Formula	Symmetry	Method	Result
CuHP₂O₆	C2/c, no. 15	r2SCAN+rVV10	enthalpy of formation -1.80 eV/atom
Hf2Ti4Al3N3	C2/c	r2SCAN	Bader volume averaged over Hf sites 14.9 Å3; Bader volume averaged over Ti sites 9.9 Å3; Bader volume averaged over Al sites 20.3 Å3; Bader volume averaged over N sites 11.4 Å3